DFT results

aqueous [V(NH2OH)(H2O)5]³⁺, octahedral, triplet, ligand bound by 1 O on N, protonated at amine N; ligand, in any protonation state: hydroxylamine
functional: ωB97M-V/SMD//B3LYP-D4 with no outer waters
Wiberg bond order from V to the ligand's O on N: 0.71
lowest Wiberg index between vanadium and an aqua ligand: 0.33
maximum vanadium–water bond order (Wiberg): 0.36